DFT results

PBEsol+SOC run on CoCuMo2Nb2Ti2 in P-4m2 finished: density of states within about 0.4 eV of the Fermi energy = 0.876 states/eV per atom, max. atomic spin moment m_s = 0.434 Bohr magnetons, highest atom-resolved orbital moment m_L in absolute value = 0.028 Bohr magnetons